Computed values

Mn adatom on suspended graphene with a double vacancy in which 4 of the edge carbons are substituted by N; HSE06+rVV10 on r²SCAN+rVV10 geometries (remark: the same calculation in r2SCAN+rVV10 missed its lab check); binding energy (at its deepest site, against the free atom, positive if bound): 5.95 eV; energy relative to an adatom on the pristine sheet (at its deepest site): -5.92 eV
dipolar dissociation (DD) channel e⁻ + AsFBr → F⁻ + [AsBr]⁺ + e⁻ (gas phase); B2GP-PLYP-D3(BJ)//ωB97X-D3(BJ) (remark: not checked against measurements); thermochemical threshold energy at 0 K: 9.62 eV
tetragonal (P42/nmc) HfO2 with N on 3.12% of the anion sites and F on 3.12% of the anion sites, Hf₃₂O₆₀N₂F₂ supercell, zero stress; HSE06 hybrid DFT (remark: not checked against measurements; the tetragonal cell is distorted, and is tetragonal only on average); shortest edge of the pseudocubic cell: 5.071 Å; middle edge of the pseudocubic cell: 5.100 Å; longest edge of the pseudocubic cell: 5.206 Å
solid Zn(C4H11NO)(acac)2 (C4H11NO has SMILES CN(C)CCO), molecular crystal, space group P-1, 2 formula units per primitive cell; rev-vdW-DF2; mean Zn-O bond length: 2.105 Å; mean Zn-N bond length: 2.236 Å; shortest intermolecular O-H contact: 1.67 Å; shortest intermolecular C-H contact: 2.56 Å; shortest intermolecular O-O contact: 2.64 Å; shortest intermolecular Zn-O contact: 4.04 Å
first transition state in the aqueous cleavage of the Ge-O bond of Ge(OH)3-OH by HF with H3O⁺, 3 further explicit waters, etchant at 1 mol/L, its parts already together, associative path; at this point: Ge-F forms and H transfer; ωB97M-V/SMD//B3LYP-D4; Ge-O Wiberg bond order (bond to the leaving group): 0.73; intrinsic atomic orbital charge on the central Ge: 1.77 e; intrinsic atomic orbital charge on the leaving O: -0.83 e; Ge-F Wiberg bond order (forming bond): 0.18
gaseous OsO3F, name: fluorotrioxoosmium; PBE0-D3(BJ)//ωB97X-D3(BJ) (remark: not checked against measurements); vertical ionization energy: 10.25 eV; adiabatic ionization energy: 9.59 eV; vertical electron affinity: 2.37 eV; adiabatic electron affinity: 3.05 eV; anion vertical detachment energy: 3.93 eV
low quartz (O₂Si), F substitutional on O neighboring H in an interstitial position, q = +1, S = 1/2, approximately C1 symmetry; PBEsol on HSE06 geometries (remark: this charge is never the stable one); net spin on all the F atoms: 0.00 electrons; net spin on all the H atoms: 0.70 electrons; net spin on all the O atoms: 0.27 electrons; net spin on all the Si atoms: 0.03 electrons
initially bare amorphous Al2O3, after adsorbing 9.9 HF per nm², 1.11 nm² cell; r²SCAN+rVV10 (remark: a rebuilt layer, which a real surface needn't reach; from a provisional projection; one patch of a glass that a learned potential made; the slab may be too thin); mean ICOHP of the intact back bonds to O before the modification (surface Al bonded to 1 F of the added atoms): -5.74 eV; mean ICOHP of the intact back bonds to O after the modification (surface Al bonded to 1 F of the added atoms): -5.37 eV
elementary step TiBr₄* + H* → TiBr₃* + HBr* on C49-phase TiSi₂(021) with Si termination (axis order a < c < b); r²SCAN+rVV10//rev-vdW-DF2 (remark: this method puts whole depositions too far uphill; the surface itself rearranges); reaction energy (each species adsorbed separately): 0.21 eV
rutile SnO2 [P42/mnm], Nb on Sn's site; r²SCAN with HSE06 band edges (remark: a further charge may be stable; this method missed its lab check); highest stable charge: 1 e; lowest stable charge: 0.00 e
amorphous In-Ga-Zn oxide (In:Ga:Zn = 1:3:2), metal with a share of the trapped electrons at interstitial H (charge -1; with two electrons trapped on metals); LAK ΔSCF on r²SCAN geometries (remark: not checked against measurements; a learned potential made the glass; some sites may ionize in a larger cell; some sites include a lasting rearrangement of the glass; most sites are probably less stable than at charge +1); scatter (1σ) of the core-level In 3d binding-energy shift (over 14 sites where that is In): 0.23 eV
cleavage of the Rh(NH₃)–CO bond in gas-phase Rh(CO)(NH₃); PBE0-D3(BJ)//ωB97X-D3(BJ) (remark: not checked against measurements); bond dissociation energy at 0 K: 2.77 eV
V_O + H near the interface of a-Al₂O₃ on a-SiO₂, in the amorphous Al₂O₃, 0.6 Å away from interface 1; HISS (remark: one site in one model; a lower structure may be missing; the passivant doesn't stay bonded at the defect; includes a wider rearrangement of the stack; an unsure charge correction; its depth differs with its charge; not checked against measurements); binding energy (positive if bound) relative to a free H atom (Fermi level at the VBM of amorphous Al2O3): 5.39 eV
amorphous InGaZnO_x (In/Ga/Zn molar ratio 3/2/1), O atom (bonded to 1 In and 2 Ga; 3.03 Å from the defect) at an O vacancy holding one H (charge +1; as H on metal; the missing O was bonded to 3 In and 1 Ga; nearest metals Ga at 2.1 Å, In at 2.2 Å, In at 2.3 Å, In at 2.6 Å and Zn at 3.6 Å); LAK on r²SCAN geometries (remark: such values missed their lab check; a learned potential made the glass); quadrupole coupling C_Q of ¹⁷O: 5.87 MHz
Ga₂O₃ [C2/m], shear displacement by [010] across the (-201) plane, interplanar spacing at the slip plane 1.07 Å, lattice parameters b < c < a; r2SCAN meta-GGA (remark: not checked against measurements); unstable stacking fault energy (relaxed only along the normal): 1365 mJ/m²; fraction of the slip at the energy's maximum (relaxed only along the normal): 0.5; greatest restoring stress (relaxed only along the normal): 14.77 GPa
fragmentation of Si(CH₃)₂(OC(CH₃)(CHC(CH₃)(O))) adsorbed on Mo(110) into the surface species Si(CH₃)₂ and 2,4-pentanedionate, acac: acetylacetonate; harmonic transition-state theory on optB88-vdW//rev-vdW-DF2 (remark: the same calculation in rev-vdW-DF2 missed its lab check on barriers); log10 of the forward rate constant in s⁻¹ (200 °C): 12.1; log10 of the forward rate constant in s⁻¹ (300 °C): 12.2; log10 of the forward rate constant in s⁻¹ (400 °C): 12.4; log10 of the backward rate constant in s⁻¹ (300 °C, per site at unit coverages): 9.0
MoOBr* on Si-terminated t-MoSi₂(112); r²SCAN+rVV10//rev-vdW-DF2 (remark: the same calculation in rev-vdW-DF2 missed its lab check on binding energies); harmonic free energy of adsorption at 10 Pa (200 °C): -4.34 eV; harmonic free energy of adsorption at 10 Pa (300 °C): -4.04 eV; harmonic free energy of adsorption at 10 Pa (400 °C): -3.74 eV
gas-phase reaction Rh(MeCp)(chd) → Rh(cyclo[CH2CHCHCHCHCH]) + MeCpH, MeCpH: 1-methylcyclopentadiene, chd: 1,3-cyclohexadiene; PBE0-D3(BJ) (remark: the same calculation in ωB97M-V missed its lab check on main-group barriers; the saddle lies below the separated products); activation enthalpy at 298 K (one step): 279.9 kJ/mol; activation entropy at 298 K and 1 bar (one step): 1 J/(mol K)
amorphous InGaZnO_x (In/Ga/Zn molar ratio 10/1/1), Ga atom (neighbours O at 1.80, 1.83 and 1.87 Å; nearest metal Zn at 3.13 Å; 1.9 Å from the defect) with the most spin in its sphere at an O vacancy (charge +1; the missing O was bonded to 3 In and 1 Ga; nearest metals Ga at 1.9 Å, In at 2.3 Å, In at 2.5 Å, In at 2.8 Å and In at 3.5 Å); r2SCAN meta-GGA (remark: not checked against measurements; a learned potential made the glass; this method's Ga and In couplings were 30 to 70% too small in two measured radicals; the isotropic part lacks core polarization; this form is never the stable one in HSE06); isotropic ⁶⁹Ga hyperfine coupling: 1304 MHz; principal ⁶⁹Ga hyperfine value (smallest in size): 1243 MHz; principal ⁶⁹Ga hyperfine value (middle in size): 1245 MHz; principal ⁶⁹Ga hyperfine value (largest in size): 1423 MHz
molecular O₂ trapped interstitially in an amorphous In/Ga/Zn oxide, In:Ga:Zn = 2:3:1, site next to a void, relaxing at q = 0 to triplet O₂ with no O–metal bonds; DD-PBE0 (remark: a learned potential made the glass; not checked against measurements, and a related check on crystals missed; one site in one model; includes a lasting rearrangement of the glass); transition level below conduction band (0/-2): 1.29 eV; transition level below conduction band (-1/-2): 1.30 eV
splitting of a free TaCl₄(OCH₂CF₃) molecule into neutral TaCl₃(OCH₂CF₃) and Cl fragments; r²SCAN-D4//ωB97X-D3(BJ) (remark: not checked against measurements); bond dissociation energy at 0 K: 4.00 eV
loss of H⁻ from HOCO on gas-phase electron attachment to leave neutral CO₂, parent molecule: hydroxyformyl radical; ωB97M-V//ωB97X-D3(BJ) (remark: not checked against measurements); thermochemical threshold energy at 0 K: -0.80 eV
adsorbed CH₂CH on Ir(111) with preadsorbed C at 3.9 atoms/nm², 1.03 nm² surface supercell; RPBE//rev-vdW-DF2 (remark: the same calculation in rev-vdW-DF2 missed its lab check on clean surfaces; the search may have missed a lower arrangement of the layer); formation energy (against CH4(g) and H2(g)): 2.56 eV
gas-phase reaction TiI4 + HF → TiFI3 + HI; ωB97M-V//PBE0-D3(BJ) (remark: not checked against measurements; unsure, as CCSD(T) disagrees); reaction enthalpy at 298 K: -39.7 kJ/mol; Gibbs energy of reaction at 298 K and 1 bar: -47 kJ/mol; Gibbs energy of reaction at 500 K and 1 bar: -53 kJ/mol; Gibbs energy of reaction at 700 K and 1 bar: -59 kJ/mol